compound  space group  functional  unscreened Drude ħω_p [eV]  lowest unscreened intraband plasma energy over electric-field directions [eV]  lowest plasmon energy [eV]  plasmonic figure of merit −ε′/ε″ at 633 nm  solar absorptance of an opaque sample [%]  T_lum (film thickness 10 nm) [%]
Sn5SbTe4  No. 87  r2SCAN+rVV10  3.94  3.65  14.82  0.76  30  13